{"formula": "AlAcF6", "sg": "R-3m", "xc": "r²SCAN", "⟨V_Bader⟩(Al) [Å3]": 3.0, "⟨V_Bader⟩(Ac) [Å3]": 19.8, "⟨V_Bader⟩(F) [Å3]": 12.5}
{"formula": "CdNi4Li", "sg": "F-43m", "xc": "r²SCAN", "Fermi-level density of states [per eV per atom]": 0.61}
{"formula": "GaSc3O", "sg": "Cmcm", "xc": "r²SCAN", "V/N [Å³/atom]": 17}
{"formula": "GaNiSr", "sg": "C2/m", "xc": "r²SCAN", "Im ε_inter at ħω = 0.5 eV": 73, "Im ε_inter at ħω = 0.75 eV": 51, "Im ε_inter at ħω = 1 eV": 28, "Im ε_inter at ħω = 1.25 eV": 20, "Im ε_inter at ħω = 1.5 eV": 17, "Im ε_inter at ħω = 2 eV": 15}
{"formula": "BaPt(CN)4·4H2O", "sg": "C2/c", "xc": "r²SCAN+rVV10", "energy separation ΔE to the next valence band [eV]": 1.98}
{"formula": "La3AgGa3Ge2", "sg": "P-62m", "xc": "r²SCAN", "Vzz(Ga) [×10²¹ V/m²]": -4.93, "ηQ(Ga)": 0.44, "Ga NQCC (absolute value) [MHz]": 20.4, "Ga NQR frequency ν_NQR (highest line) [MHz]": 10.5, "Vzz(Ge) [×10²¹ V/m²]": -15.0, "ηQ(Ge)": 0.00}
{"formula": "GaCuTiSi", "sg": "P4/nmm", "xc": "r²SCAN", "Fermi-level density of states [per eV per atom]": 0.53}
{"formula": "α-ferric oxyhydroxide", "xc": "r²SCAN+U shifted to the HSE06 gap", "static refractive index n(0)": 2.08, "electronic dielectric constant": 4.31, "refractive index at a wavelength of 589 nm": 2.16, "optical anisotropy Δn in the long-wavelength limit": 0.035, "birefringence (λ = 589 nm)": 0.041, "Abbe's number": 16, "experiment": "refractive index = 2.4 (goethite, at 589 nm), size of the birefringence = 0.15 (goethite, at 589 nm)"}
{"formula": "AlMnSm3S7", "sg": "P6_3", "xc": "r²SCAN", "bulk modulus B0 [GPa]": 64}
{"formula": "ZnScSi", "sg": "Pnma", "xc": "r²SCAN", "average interband ε₂ between 800 and 2500 nm": 29}
{"formula": "HgLa2O2S2", "sg": "P4_2/nmc", "xc": "HSE06", "theoretical Eg [eV]": 2.6}
{"formula": "SrTaO2N", "sg": "Cc", "xc": "r²SCAN with spin–orbit coupling", "valence-band spin splitting Δv [meV]": 3, "conduction-band spin splitting Δc [meV]": 10, "conduction-band spin-splitting constant α [eV Å]": 0.21}